Compound & Symmetry & System & Theory & Remark & Result \\
\hline
a free-standing (-111) film of 6 cation layers cut from monoclinic (P21/c) ZrO2 & - & bare, doped with 2 Ga for Zr and 1 O vacancy per 44 Å² cell, dopants in the middle layers & LDA on r²SCAN+rVV10 geometries & not checked against measurements & solution energy per gallium atom from β-Ga$_{2}$O$_{3}$, releasing monoclinic ZrO$_{2}$ 1.314 eV per Ga; abs. change in face-to-face E$_{vac}$ offset (doped vs. undoped) 0.08 eV \\
bare Ru(0001) & - & O atom (bonded to C, and to Ru of the surface; one of 3 alike) of intact adsorbed Cr(CO)6, coverage 0.99 per nm² & RPBE ΔSCF on r²SCAN+rVV10 geometries & its lab check passed, but had no case like this; at best metastable, as a reacted form is lower & O 1s BE (vs. E$_{F}$, one-point calibration to experiment) 530.84 eV \\
a 5-layer stack of MoSe2 in AbA BcB CaC BcB CaC stacking & - & sites lettered from the bottom, anions in capitals & r²SCAN+rVV10 & not checked against measurements & change in average atomic-site electrostatic potential from layer 4 to layer 5 (numbered from the bottom up) -54.1 mV; interlayer electron transfer from layer 4 up to layer 5 1.59 ×10¹² cm⁻² \\
complex of one oxygen vacancy and 2 hydrogen atoms near the interface of SiO$_{2}$ on the polar surfaces of GaN & - & amorphous SiO$_{2}$ on GaN(000$\bar{1}$) (N face), interface no. 2, 1.4 Å from the interface into the SiO$_{2}$ & DFT (r2SCAN) & one site in one model; includes a wider rearrangement of the stack; the passivant doesn't stay bonded at the defect; a nearby site is lower; a lower state of another sort isn't counted; not checked against measurements & binding energy of 2 H atoms with respect to free atoms, positive for bound, Fermi level at the GaN valence-band edge 5.63 eV \\
m-ZrO$_{2}$ & - & Ni$_{Zr}$ defect, spin magnetic moments of 2 and 1 μB in charge states -2 and -3, respectively & DD-r²SCAN & the host also self-traps holes; such values missed their lab check & vertical emission energy for radiative hole capture at charge state -3 4.33 eV \\
originally adsorbate-free Si(111) in the (2×2) adatom/rest-atom reconstruction, with 1.3 Br nm⁻² added by adsorption & - & reaction HBr(g) → Br(surface) + 1/2 H2(g), A = 1.53 nm² per surface cell & HSE06//r²SCAN+rVV10 & r2SCAN+rVV10 missed its lab check on metals & average reaction energy from zero to this coverage -1.72 eV \\
non-crystalline In-Zn oxide of metal composition In:Zn = 2:1 & - & mean spectrum of 8 random O atoms, defect-free, melt-quenched sample 7, broadened by 1 eV, energy scale aligned to the experimental peak of ZnO & r²SCAN with a full core hole & such values missed their lab check; a learned potential made the glass & O K-edge absorption onset at a cross section of 0.25 Mb 531.49 eV; centre of gravity of the oxygen K-edge X-ray absorption spectrum over 528–548 eV 538.28 eV; O K-edge XAS peak position (1st of 2 peaks) 533.4 eV; O K-edge XAS peak position (peak 2 of 2) 536.7 eV \\
reaction Hf(CpH)* → Hf* + CpH* on Hf/N-terminated HfN(100) & - & - & r²SCAN+rVV10//rev-vdW-DF2 & this method puts whole depositions too far uphill & ΔE$_{rxn}$ (species adsorbed separately) 0.82 eV \\
clean TiN(100) & - & N atom (in C10H24N3W; bonded to C and W, and to Ti of the surface) of the adsorbed product of the step W(NtBu)2(NMe2)2 → W(NtBu)2(NMe2)* + NMe2*, coverage 0.86 × 10¹⁴ cm⁻² & r²SCAN on r²SCAN+rVV10 geometries & the product may have lower forms & Bader effective charge of nitrogen in the ground state -1.27 e; Bader charge of N with the core hole (hole charge included) -1.21 e; adsorbate Bader electron gain in the core-hole state (overstates charge transfer) 0.86 \\
tetragonal VAl$_{3}$ & I4/mmm & tetragonal D0_22-ordered, space group I4/mmm (No. 139) & DFT-PBEsol & - & length of lattice vector a 3.740 angstrom; unit-cell edge length c 8.250 angstrom \\
wurtzite AlN & P63mc & Mg on Al's site next to interstitial H, net spin 0 μB at charge 0 and 1 μB at charge -1, in a metastable form at charge -1 & DD-r²SCAN & one charge is never the lowest (negative U); one vibration describes it poorly; from an extrapolated curve; such values missed their lab check & HR factor, q = -1, starting at the q = 0 geometry 25 \\
antipolar Pbca phase of Hf$_{0.5}$Zr$_{0.5}$O$_{2}$ with Na substituted on 6.25% of the cation sites and 4.69% of the O sites vacant for charge compensation & - & stress-free, Hf$_{15}$Zr$_{15}$Na$_{2}$O$_{61}$ SQS supercell, one configuration & r²SCAN+rVV10 & not checked against measurements & calculated band gap (counting any defect levels) 4.22 eV \\